DFT results

At the DFT-r2SCAN level, NaB12CP in Ima2 shows an electric field gradient V$_{zz}$ at P of 4.68 ×10²¹ V/m² and an asymmetry parameter η of the P EFG tensor of 0.02.

According to r2SCAN+U+rVV10, RbAgCuCl$_{5}$ in C2/c has an electric field gradient V$_{zz}$ at Rb of 2.15 ×10²¹ V/m², an asymmetry parameter η of the Rb EFG tensor of 0.71, an unsigned quadrupole coupling constant (QCC) of Rb of 6.93 MHz, a highest nuclear quadrupole resonance frequency of rubidium of 3.75 MHz, an electric field gradient V$_{zz}$ at Ag of -6.98 ×10²¹ V/m² and an asymmetry parameter η of the Ag EFG tensor of 0.20.

At the DFT-r2SCAN level, FeMo2Se4 in P-1 shows an electric field gradient V$_{zz}$ at Fe of 2.30 ×10²¹ V/m² and an asymmetry parameter η of the Fe EFG tensor of 0.36.

According to DFT-r2SCAN, PuCoSn in P$\bar{6}$2m has an electric field gradient V$_{zz}$ at Sn of 6.35 ×10²¹ V/m² and an asymmetry parameter η of the Sn EFG tensor of 0.51.

At the DFT-r2SCAN level, Zr$_{2}$N in P4$_{2}$/mnm shows an electric field gradient V$_{zz}$ at Zr of 8.76 ×10²¹ V/m², an asymmetry parameter η of the Zr EFG tensor of 0.43, an unsigned quadrupole coupling constant (QCC) of Zr of 37.3 MHz, a highest nuclear quadrupole resonance frequency of zirconium of 10.8 MHz, an electric field gradient V$_{zz}$ at N of 0.15 ×10²¹ V/m² and an asymmetry parameter η of the N EFG tensor of 0.56.

At the DFT-r2SCAN level, Hf2Ta2Ir in I4/mmm shows an electric field gradient V$_{zz}$ at Hf of -2.32 ×10²¹ V/m², an asymmetry parameter η of the Hf EFG tensor of 0.00, an unsigned quadrupole coupling constant (QCC) of Hf of 189 MHz, a highest nuclear quadrupole resonance frequency of hafnium of 40.5 MHz, an electric field gradient V$_{zz}$ at Ta of 19.5 ×10²¹ V/m² and an asymmetry parameter η of the Ta EFG tensor of 0.00.

According to DFT-r2SCAN, In$_{2}$MoTeO$_{8}$ in Cmmm has an electric field gradient V$_{zz}$ at In of -4.93 ×10²¹ V/m², an asymmetry parameter η of the In EFG tensor of 0.97, an unsigned quadrupole coupling constant (QCC) of In of 92.0 MHz, a highest nuclear quadrupole resonance frequency of indium of 14.1 MHz, an electric field gradient V$_{zz}$ at Mo of -5.55 ×10²¹ V/m² and an asymmetry parameter η of the Mo EFG tensor of 0.13.

At the DFT-r2SCAN level, Mg$_{2}$Ni$_{2}$Zn in Immm shows an electric field gradient V$_{zz}$ at Mg of -1.29 ×10²¹ V/m², an asymmetry parameter η of the Mg EFG tensor of 0.65, an unsigned quadrupole coupling constant (QCC) of Mg of 6.19 MHz, a highest nuclear quadrupole resonance frequency of magnesium of 1.73 MHz, an electric field gradient V$_{zz}$ at Ni of -4.09 ×10²¹ V/m² and an asymmetry parameter η of the Ni EFG tensor of 0.03.

According to DFT-r2SCAN, BaEu$_{2}$ZnO$_{5}$ in Pnma has an electric field gradient V$_{zz}$ at Ba of 11.1 ×10²¹ V/m², an asymmetry parameter η of the Ba EFG tensor of 0.21, an unsigned quadrupole coupling constant (QCC) of Ba of 63.3 MHz, a highest nuclear quadrupole resonance frequency of barium of 31.9 MHz, an electric field gradient V$_{zz}$ at Zn of 4.11 ×10²¹ V/m² and an asymmetry parameter η of the Zn EFG tensor of 0.16.

At the DFT-r2SCAN level, TiNi$_{3}$Al$_{2}$ in P$\bar{3}$m1 shows an electric field gradient V$_{zz}$ at Ti of 0.70 ×10²¹ V/m², an asymmetry parameter η of the Ti EFG tensor of 0.00, an unsigned quadrupole coupling constant (QCC) of Ti of 4.20 MHz and a highest nuclear quadrupole resonance frequency of titanium of 0.901 MHz.

According to r2SCAN+U, MgCoO3 in Pnma has an electric field gradient V$_{zz}$ at Mg of -1.52 ×10²¹ V/m², an asymmetry parameter η of the Mg EFG tensor of 0.59, an unsigned quadrupole coupling constant (QCC) of Mg of 7.33 MHz, a highest nuclear quadrupole resonance frequency of magnesium of 2.07 MHz, an electric field gradient V$_{zz}$ at Co of -13.7 ×10²¹ V/m² and an asymmetry parameter η of the Co EFG tensor of 0.33.

According to DFT-r2SCAN, TaIr2Ge2 in Pnnm has an electric field gradient V$_{zz}$ at Ta of -13.8 ×10²¹ V/m², an asymmetry parameter η of the Ta EFG tensor of 0.57, an unsigned quadrupole coupling constant (QCC) of Ta of 1055 MHz and a highest nuclear quadrupole resonance frequency of tantalum of 218 MHz.

According to r2SCAN+U, Cr$_{2}$(PO$_{4}$)$_{3}$ in R$\bar{3}$ has an electric field gradient V$_{zz}$ at P of 1.05 ×10²¹ V/m² and an asymmetry parameter η of the P EFG tensor of 0.08.

According to r2SCAN+rVV10, AcAgMgTe$_{3}$ in P2$_{1}$/m has an electric field gradient V$_{zz}$ at Ac of -13.3 ×10²¹ V/m² and an asymmetry parameter η of the Ac EFG tensor of 0.58.

According to DFT-r2SCAN, MgHf in P$\bar{3}$m1 has an electric field gradient V$_{zz}$ at Mg of -1.27 ×10²¹ V/m², an asymmetry parameter η of the Mg EFG tensor of 0.00, an unsigned quadrupole coupling constant (QCC) of Mg of 6.11 MHz, a highest nuclear quadrupole resonance frequency of magnesium of 1.83 MHz, an electric field gradient V$_{zz}$ at Hf of 16.0 ×10²¹ V/m² and an asymmetry parameter η of the Hf EFG tensor of 0.00.

At the DFT-r2SCAN level, Zr$_{3}$Rh$_{2}$AuAl$_{3}$ in P$\bar{6}$2m shows an electric field gradient V$_{zz}$ at Al of 2.04 ×10²¹ V/m², an asymmetry parameter η of the Al EFG tensor of 0.77, an unsigned quadrupole coupling constant (QCC) of Al of 7.24 MHz and a highest nuclear quadrupole resonance frequency of aluminum of 1.99 MHz.